DFT results

[LC-ωPBE-D3(BJ)/SMD//B3LYP-D4] the aqueous cleavage of the Si-Si bond of SiH2-SiH2 in the ring SiH2(SiH2)3 (a cluster model of amorphous silicon) by F⁻, 3 further explicit waters, etchant at 1 mol/L, associative path (remark: this method missed its lab check): Gibbs energy change ΔG for forming the prereaction complex from the separated reactants at 25 °C = 26.4 kJ/mol, ΔG‡(TS1) vs. separated reactants (Si–F formation, 25 °C) = 57.8 kJ/mol, Gibbs free energy at 25 °C of adduct intermediate Int1 referenced to the infinitely separated reactants = 50.2 kJ/mol, Gibbs free energy of TS2 (Si–Si bond cleavage) relative to the separated reactants at 25 °C = 56.6 kJ/mol, relative free energy of the bond-cleaved second intermediate bearing a new group on its center (25 °C, sum of isolated reactants set to zero) = 50.3 kJ/mol, relative Gibbs energy of IM3 at 25 °C (bond broken, new group bound to the center, separated reactants = 0) = 52.7 kJ/mol
[LC-ωPBE-D3(BJ)/SMD//B3LYP-D4] the aqueous oxidation of the Ge-Si bond of GeH2(SiH3)-SiH3 (a cluster model of SiGe) by HO2⁻, 3 further explicit waters, etchant at 1 mol/L, multistep oxidation (remark: this method missed its lab check): Gibbs energy change ΔG for forming the prereaction complex from the separated reactants at 25 °C = 14.7 kJ/mol, ΔG‡(TS1) vs. separated reactants (Si–O formation, 25 °C) = 38.3 kJ/mol, G_rel (intermediate, scissile bond intact, 25 °C, zero at separated reactants) = 25.7 kJ/mol, Gibbs energy of the second transition state relative to the separated reactants (Ge-O forms, Ge-Si breaks and O-O breaks, 25 °C) = 68.6 kJ/mol, G(product complex) − G(separated reactants) at 25 °C = -411.6 kJ/mol
[ωB97M-V/C-PCM//B3LYP-D4] the aqueous cleavage of the Ge-H bond of GeH(GeH3)F-H (a cluster model of germanium) by water, 3 further explicit waters, in pure water, associative path (remark: this method missed its lab check): Gibbs energy change ΔG for forming the prereaction complex from the separated reactants at 25 °C = 19.1 kJ/mol, Gibbs free energy of the intermediate (adduct) relative to the separated reactants at 25 °C = 14.7 kJ/mol, relative Gibbs free energy of transition state 2 at 25 °C (Ge–H bond cleavage plus 4 H transfers, separated reactants = 0) = 150.0 kJ/mol, G(product complex) − G(separated reactants) at 25 °C = 3.2 kJ/mol
[ωB97M-V/C-PCM//B3LYP-D4] cleavage of the Si–Si bond in the Si cluster model Si(OH)3-SiH3 by aqueous H2F3⁻, associative attack at 1 molar etchant, with 3 more water molecules included explicitly (remark: this method missed its lab check): Gibbs energy change ΔG for forming the prereaction complex from the separated reactants at 25 °C = 12.5 kJ/mol, ΔG‡(TS1) vs. separated reactants (Si–F formation, 25 °C) = 54.4 kJ/mol, Gibbs free energy of the intermediate (adduct) relative to the separated reactants at 25 °C = 35.3 kJ/mol, Gibbs free energy of TS2 (Si–Si cleavage with 4 H transfers) relative to the separated reactants at 25 °C = 53.8 kJ/mol, G(product complex) − G(separated reactants) at 25 °C = -123.5 kJ/mol